Calculated properties

compound & case & functional & remark & average ΔE of reaction over the coverage range from zero to the present coverage [eV] & mean ΔE_rxn from 8.7 nm⁻² up to this coverage [eV] \\
\hline
S/Ru(101̄0) with 13.1 S atoms nm⁻² adsorbed on the originally clean surface & reaction 1/2 S2(g) → S(surface), 0.92 nm² supercell & RPBE//r2SCAN+rVV10 & r2SCAN+rVV10 missed its lab check; a rebuilt layer, which a real surface needn't reach; r2SCAN+rVV10's magnetism here may be an artefact & -1.82 & -0.09 \\